Simulation summary

- amorphous InGaZnO4 of low density (4.75 g/cm³), In atom (neighbours O at 2.11, 2.11, 2.12 and 2.13 Å; H at 1.89 Å; nearest metal Zn at 3.09 Å; 1.89 Å from the defect) at an O vacancy holding one H (charge 0; as H on metal; the missing O was bonded to 2 In and 1 Ga; nearest metals Ga at 1.7 Å, In at 1.9 Å, Ga at 3.3 Å, In at 3.4 Å and Zn at 3.7 Å): r2SCAN meta-GGA (remark: not checked against measurements; a learned potential made the glass; this method's Ga and In couplings were 30 to 70% too small in two measured radicals; the isotropic part lacks core polarization; this form is never the stable one in HSE06) isotropic ¹¹⁵In HFCC 112 MHz, ¹¹⁵In hyperfine interaction along the principal axis of weakest coupling 108 MHz, ¹¹⁵In hyperfine interaction along the principal axis of second-strongest coupling 108 MHz, largest-magnitude principal value of the ¹¹⁵In hyperfine tensor 121 MHz
- amorphous ternary oxide containing indium and zinc in a mole ratio of 1 to 3, In atom (neighbours O at 2.05, 2.07, 2.12, 2.28 and 2.29 Å; nearest metal Zn at 3.07 Å; 4.7 Å from the defect) at an O vacancy (charge +1; the missing O was bonded to 4 Zn; nearest metals Zn at 1.7 Å, Zn at 2.0 Å, Zn at 2.4 Å, Zn at 2.5 Å and Zn at 3.4 Å): LAK on r²SCAN geometries (remark: not checked against measurements; a learned potential made the glass; the isotropic part lacks core polarization; this form is never the stable one in HSE06) isotropic ¹¹⁵In HFCC 122 MHz, ¹¹⁵In hyperfine interaction along the principal axis of weakest coupling 117 MHz, ¹¹⁵In hyperfine interaction along the principal axis of second-strongest coupling 118 MHz, largest-magnitude principal value of the ¹¹⁵In hyperfine tensor 130 MHz
- amorphous 1:2:1 indium-gallium-zinc oxide, In atom (neighbours O at 2.10, 2.13, 2.13, 2.20, 2.26 and 2.34 Å; nearest metal Zn at 3.07 Å; 4.94 Å from the defect) at an O vacancy (charge +1; the missing O was bonded to 1 In and 2 Zn; nearest metals Zn at 1.8 Å, In at 1.8 Å, Zn at 1.9 Å, Ga at 3.5 Å and Ga at 3.7 Å): HSE06 on r²SCAN geometries (remark: not checked against measurements; a learned potential made the glass; this method's Ga and In couplings were 30 to 70% too small in two measured radicals; the isotropic part lacks core polarization; this form is never the stable one in HSE06) isotropic ¹¹⁵In HFCC 51.1 MHz, ¹¹⁵In hyperfine interaction along the principal axis of weakest coupling 49.8 MHz, ¹¹⁵In hyperfine interaction along the principal axis of second-strongest coupling 49.9 MHz, largest-magnitude principal value of the ¹¹⁵In hyperfine tensor 53.6 MHz
- amorphous 3:1:2 indium-gallium-zinc oxide, In atom (neighbours O at 2.13, 2.17, 2.20, 2.20, 2.26 and 2.27 Å; nearest metal Zn at 3.18 Å; 4.9 Å from the defect) at an O vacancy holding one H (charge 0; as H on metal; the missing O was bonded to 3 In; nearest metals In at 2.0 Å, In at 2.2 Å, In at 2.4 Å, Zn at 3.4 Å and Zn at 3.5 Å): HSE06 on r²SCAN geometries (remark: not checked against measurements; a learned potential made the glass; it may ionize in a larger cell; this method's Ga and In couplings were 30 to 70% too small in two measured radicals; the isotropic part lacks core polarization; this form is never the stable one in HSE06) isotropic ¹¹⁵In HFCC 72.2 MHz, ¹¹⁵In hyperfine interaction along the principal axis of weakest coupling 71.1 MHz, ¹¹⁵In hyperfine interaction along the principal axis of second-strongest coupling 71.3 MHz, largest-magnitude principal value of the ¹¹⁵In hyperfine tensor 74.1 MHz
- amorphous 5:1:6 indium-gallium-zinc oxide, In atom (neighbours O at 2.01, 2.06, 2.19, 2.20 and 2.40 Å; nearest metal In at 3.17 Å; 3.94 Å from the defect) at an O vacancy holding two H (charge +1; as one H on metal and a hydroxyl; the missing O was bonded to 2 In and 1 Ga; nearest metals Ga at 1.9 Å, In at 2.4 Å, In at 2.5 Å, Zn at 3.2 Å and Zn at 3.7 Å): r2SCAN meta-GGA (remark: not checked against measurements; a learned potential made the glass; this method's Ga and In couplings were 30 to 70% too small in two measured radicals; the isotropic part lacks core polarization; this form is never the stable one in HSE06) isotropic ¹¹⁵In HFCC 82.8 MHz, ¹¹⁵In hyperfine interaction along the principal axis of weakest coupling 80.8 MHz, ¹¹⁵In hyperfine interaction along the principal axis of second-strongest coupling 81.5 MHz, largest-magnitude principal value of the ¹¹⁵In hyperfine tensor 86.2 MHz
- amorphous 4:2:3 indium-gallium-zinc oxide, In atom (neighbours O at 2.11, 2.12, 2.19, 2.21, 2.25 and 2.44 Å; nearest metal Ga at 3.10 Å; 4.38 Å from the defect) at an O vacancy (charge +1; the missing O was bonded to 1 In, 1 Ga and 1 Zn; nearest metals Ga at 1.7 Å, In at 2.3 Å, Zn at 2.4 Å, In at 2.9 Å and Zn at 3.2 Å): LAK on r²SCAN geometries (remark: not checked against measurements; a learned potential made the glass; it may ionize in a larger cell; the isotropic part lacks core polarization; this form is never the stable one in HSE06) isotropic ¹¹⁵In HFCC 42.8 MHz, ¹¹⁵In hyperfine interaction along the principal axis of weakest coupling 42.0 MHz, ¹¹⁵In hyperfine interaction along the principal axis of second-strongest coupling 42.1 MHz, largest-magnitude principal value of the ¹¹⁵In hyperfine tensor 44.4 MHz
- amorphous 4:1:1 indium-gallium-zinc oxide, In atom (neighbours O at 2.05, 2.11, 2.14, 2.23 and 2.26 Å; nearest metal In at 3.14 Å; 2.35 Å from the defect) at an O vacancy (charge +1; the missing O was bonded to 4 In; nearest metals In at 2.2 Å, In at 2.2 Å, In at 2.3 Å, In at 2.7 Å and In at 3.8 Å): r2SCAN meta-GGA (remark: not checked against measurements; a learned potential made the glass; it may ionize in a larger cell; this method's Ga and In couplings were 30 to 70% too small in two measured radicals; the isotropic part lacks core polarization; this form is never the stable one in HSE06) isotropic ¹¹⁵In HFCC 365 MHz, ¹¹⁵In hyperfine interaction along the principal axis of weakest coupling 354 MHz, ¹¹⁵In hyperfine interaction along the principal axis of second-strongest coupling 355 MHz, largest-magnitude principal value of the ¹¹⁵In hyperfine tensor 387 MHz
- amorphous In-Zn oxide (In:Zn = 1:1), In atom (neighbours O at 2.15, 2.19, 2.20, 2.21, 2.21 and 2.29 Å; nearest metal Zn at 2.98 Å; 5.6 Å from the defect) at an O vacancy (charge +1; the missing O was bonded to 2 In and 1 Zn; nearest metals In at 2.0 Å, Zn at 2.1 Å, In at 2.3 Å, In at 3.1 Å and Zn at 3.8 Å): r2SCAN meta-GGA (remark: not checked against measurements; a learned potential made the glass; it may ionize in a larger cell; this method's Ga and In couplings were 30 to 70% too small in two measured radicals; the isotropic part lacks core polarization; this form is never the stable one in HSE06) isotropic ¹¹⁵In HFCC 64.8 MHz, ¹¹⁵In hyperfine interaction along the principal axis of weakest coupling 63.3 MHz, ¹¹⁵In hyperfine interaction along the principal axis of second-strongest coupling 63.5 MHz, largest-magnitude principal value of the ¹¹⁵In hyperfine tensor 67.5 MHz